Calculated properties

Sc2Ti2GeSi (P4mm), neutral missing silicon atom (V(Si)), silicon-rich environment by r2SCAN meta-GGA → unrelaxed formation energy 3.56 eV, change of net moment 0.9 μB
Y2MgGe2 (P4/mbm), neutral missing yttrium atom (V(Y)), yttrium-rich environment by r2SCAN meta-GGA → unrelaxed formation energy 3.85 eV
Fe7Co (Immm), neutral Co vacancy, Co-rich by r2SCAN meta-GGA → unrelaxed formation energy 2.90 eV, change of net moment -1 μB
B82-Zr2Al (P63/mmc), neutral Al vacancy, Al-rich by r2SCAN meta-GGA → unrelaxed formation energy 3.58 eV, change of net moment 0.0 μB
antiperovskite Mn3PdN (Pm-3m), neutral Mn vacancy, Mn-rich by r2SCAN meta-GGA → unrelaxed formation energy 1.62 eV, change of net moment 4 μB
Ti5C4N (Immm), neutral missing nitrogen atom (V(N)), nitrogen-rich environment by r2SCAN meta-GGA → unrelaxed formation energy 3.64 eV, change of net moment 0.0 μB
TaCo2B (P21/c), neutral missing cobalt atom (V(Co)), Wyckoff position 4e at (0.28, 0.56, 0.85), Co-rich limit by r2SCAN meta-GGA → unrelaxed formation energy 2.30 eV, change of net moment 1 μB
ScSb3S6 (P21/m), neutral missing scandium atom (V(Sc)), scandium-rich environment by r2SCAN+rVV10 → unrelaxed formation energy 7.93 eV